Simulation summary

single Si atom adsorbed on Cu(111) by transition-state theory on PBEsol with r2SCAN+rVV10's prefactor (remark: the same calculation in r2SCAN+rVV10 missed its lab check on barriers; only a scale, as the barrier is under 3 kT) -> Γ$_{hop}$ per path in the easiest direction at 25 °C 3.6e+11 s⁻¹, Γ$_{hop}$ per path in the easiest direction at 100 °C 5.7e+11 s⁻¹, Γ$_{hop}$ per path in the easiest direction at 250 °C 9.7e+11 s⁻¹, Γ$_{hop}$ per path in the easiest direction at 400 °C 1.3e+12 s⁻¹
single In atom adsorbed on Ru(0001) by transition-state theory on RPBE with r2SCAN+rVV10's prefactor (remark: the same calculation in r2SCAN+rVV10 missed its lab check on barriers; only a scale, as the barrier is under 3 kT) -> Γ$_{hop}$ per path in the easiest direction at 25 °C 1.9e+11 s⁻¹, Γ$_{hop}$ per path in the easiest direction at 100 °C 2.8e+11 s⁻¹, Γ$_{hop}$ per path in the easiest direction at 250 °C 4.3e+11 s⁻¹, Γ$_{hop}$ per path in the easiest direction at 400 °C 5.5e+11 s⁻¹
a single B adatom on Mo(110) by transition-state theory on PBEsol with r2SCAN+rVV10's prefactor (remark: the same calculation in r2SCAN+rVV10 missed its lab check on barriers) -> Γ$_{hop}$ per path in the easiest direction at 25 °C 4.7e-05 s⁻¹, Γ$_{hop}$ per path in the easiest direction at 100 °C 0.14 s⁻¹, Γ$_{hop}$ per path in the easiest direction at 250 °C 1200 s⁻¹, Γ$_{hop}$ per path in the easiest direction at 400 °C 180000 s⁻¹